According to r2SCAN ΔSCF on r2SCAN+rVV10 geometries, a C atom (bonded to 3 H and N; one of 6 alike) of intact adsorbed Al(NMe2)3 on amorphous SiO$_2$ with a surface OH density of 4.1 nm⁻² (areal coverage of 0.69 per square nanometer) (remark: not checked against measurements; one small patch, and a learned potential made the glass; the surface is metastable, as it has a lower form; at best metastable, as a reacted form is lower) has a ΔE$_B$(C 1s) relative to C bonded to 3 H and N in Al(NMe2)3(g) of -0.07 eV, an initial-state part of the C 1s shift (relative to C bonded to 3 H and N in gaseous Al(NMe2)3) of 0.72 eV and a final-state (screening) part of the C 1s shift (relative to C bonded to 3 H and N in gaseous Al(NMe2)3) of -0.79 eV.